| Formula | Space group | System | Functional | Remark | Result |
|---|---|---|---|---|---|
| β-Si3N4 | P63/m | interstitial N, charge -2, spin 1/2, about C1 symmetry, nucleus: N with 3 Si at 1.69 to 1.74 Å, 4.23 Å from the atom with the most spin | DD-PBE0 on HSE06 geometries | this charge is never the stable one | isotropic ¹⁴N hyperfine coupling a 2.90 MHz; axial ¹⁴N hyperfine coupling b (A∥ = a + 2b) 1.04 MHz; quadrupole coupling eQVzz/h of ¹⁴N -2.30 MHz; net spin on the atom (in its Voronoi cell) 0.018 electrons |
| wurtzite GaN | P63mc | N on Ga's site, charge -1, spin 1/2, about Cs symmetry, nucleus: N with 1 N at 1.46 Å and 3 Ga at 1.98 to 2.14 Å, 1.46 Å from the atom with the most spin, mean of 2 alike | DD-PBE0 on HSE06 geometries | - | isotropic ¹⁴N hyperfine coupling a -1.38 MHz; axial ¹⁴N hyperfine coupling b (A∥ = a + 2b) 3.37 MHz; quadrupole coupling eQVzz/h of ¹⁴N 3.54 MHz; net spin on the atom (in its Voronoi cell) 0.059 electrons |
| wurtzite aluminium nitride | - | (Vac_{Al} + C_{N}) complex, charge -1, spin 1/2, about Cs symmetry, nucleus: N with 3 Al at 1.87 to 1.89 Å, with the most spin | HSE | this charge is never the stable one | isotropic ¹⁴N hyperfine coupling a 30.1 MHz; axial ¹⁴N hyperfine coupling b (A∥ = a + 2b) 36.2 MHz; quadrupole coupling eQVzz/h of ¹⁴N 5.26 MHz; field-gradient asymmetry η 0.04; net spin on the atom (in its Voronoi cell) 0.794 electrons; net s spin on the atom (in its PAW sphere) 0.021 electrons |